At the WC level, La2NiIn5Ga5 (I-4m2) (-1.6% biaxial strain in the (001) plane) shows a calculated bandgap of 0.0 eV.